Calculated properties

the reaction H2* + Br* → HBr* + H* on Mo(110) precovered with 3.6 Br per nm², 1.12 nm² cell
functional: harmonic transition-state theory on r²SCAN+rVV10//rev-vdW-DF2
remark: the same calculation in rev-vdW-DF2 missed its lab check on clean surfaces' barriers; no saddle was found on the path
log10 of the site-normalized forward rate constant in s⁻¹ at unit coverages, 200 °C: -7.4
log10 of the site-normalized forward rate constant in s⁻¹ at unit coverages, 300 °C: -3.7
log10 of the site-normalized forward rate constant in s⁻¹ at unit coverages, 400 °C: -1.1
log10 of the reverse rate coefficient in s⁻¹ per surface site at 300 °C, for unit coverages of the reacting species: 8.2

decomposition step of surface-bound cyclic CH(CH3)CH2CH2CH2CH2 to cyclic C(CH3)CH2CH2CH2CH2 plus adsorbed H on Ru(0001)
functional: harmonic transition-state theory on r²SCAN+rVV10//rev-vdW-DF2
remark: the same calculation in rev-vdW-DF2 missed its lab check on barriers
log10 k_f(200 °C) in s⁻¹: 5.9
log10 k_f(300 °C) in s⁻¹: 7.0
log10 k_f(400 °C) in s⁻¹: 7.8
log10 of the reverse rate coefficient in s⁻¹ per surface site at 300 °C, for unit coverages of the reacting species: 5.6
log10 of the reactive sticking probability at 300 °C: -1.3

decomposition of surface-bound H2O2 to 2 surface-bound OH fragments on the Ir(111) facet
functional: harmonic transition-state theory on rev-vdW-DF2
remark: this method missed its lab check on barriers
log10 k_f(200 °C) in s⁻¹: 12.1
log10 k_f(300 °C) in s⁻¹: 12.3
log10 k_f(400 °C) in s⁻¹: 12.4
log10 of the reverse rate coefficient in s⁻¹ per surface site at 300 °C, for unit coverages of the reacting species: -7.3
log10 of the reactive sticking probability at 300 °C: 0.0

the reaction Al(CH3)2* + RhF6* → Al(CH3)2F* + RhF5* on Rh(111)
functional: harmonic transition-state theory on optB88-vdW//rev-vdW-DF2
remark: the same calculation in rev-vdW-DF2 missed its lab check on barriers; the saddle is only one stage's, and another may be higher; a lower minimum lies just before the saddle; DFT didn't follow the whole path
log10 of the site-normalized forward rate constant in s⁻¹ at unit coverages, 200 °C: 13.0
log10 of the site-normalized forward rate constant in s⁻¹ at unit coverages, 300 °C: 13.1
log10 of the site-normalized forward rate constant in s⁻¹ at unit coverages, 400 °C: 13.1